{"formula": "ScZrTi2Bi2", "sg": "I4mm", "xc": "DFT-HSE06", "energy of formation [eV/atom]": -0.45}
{"formula": "NiPtTe10", "sg": "C2/m", "xc": "DFT (LDA)", "energy of formation [eV/atom]": -0.14}
{"formula": "Sc₄HfTaCo₆", "sg": "#139", "xc": "DFT-PBEsol", "energy of formation [eV/atom]": -0.35}
{"formula": "Ag₂AlBTe₃Se", "sg": "#1", "xc": "PET-OMAD-S (machine-learned potential)", "energy of formation [eV/atom]": -0.09}
{"formula": "Cu6Si2N", "sg": "Fm-3m", "xc": "r2SCAN-L", "energy of formation [eV/atom]": 0.31}
{"formula": "Ca3Al2S6", "sg": "R3", "xc": "PET-OMAD-S (machine-learned potential)", "energy of formation [eV/atom]": -1.54}
{"formula": "Hf3ZrS2", "sg": "P-3m1", "xc": "DFT (LDA)", "remark": "doubtful: it includes the strain energy of another functional's geometry", "energy of formation [eV/atom]": -1.22}
{"formula": "NaTlSSe", "sg": "#24", "xc": "DFT-PBEsol", "energy of formation [eV/atom]": -0.54}
{"formula": "Ni3CuSi2", "sg": "P6/mmm", "xc": "DFT-PBEsol", "energy of formation [eV/atom]": -0.29}
{"formula": "MgHgSi₂P₄", "sg": "#82", "xc": "PET-OMAD-S (machine-learned potential)", "energy of formation [eV/atom]": -0.26}
{"formula": "VZrS₃Se", "sg": "#8", "xc": "optPBE-vdW", "energy of formation [eV/atom]": -1.23}
{"formula": "CaPd₂P₂", "sg": "#123", "xc": "DFT-HSE06", "energy of formation [eV/atom]": -0.95}
{"formula": "Cs₂PbCl₃I", "sg": "#107", "xc": "r2SCAN+rVV10", "remark": "doubtful: it includes the strain energy of another functional's geometry", "energy of formation [eV/atom]": -1.85}
{"formula": "Be₃Hg₂ZnSe₆", "sg": "#156", "xc": "DFT-HSE06", "energy of formation [eV/atom]": -0.60}
{"formula": "Ta₃In₃Al₂", "sg": "#189", "xc": "SevenNet-l3i5 (machine-learned potential)", "energy of formation [eV/atom]": 0.09}
{"formula": "LiTeO₃F", "sg": "#12", "xc": "r2SCAN+D4", "energy of formation [eV/atom]": -1.44}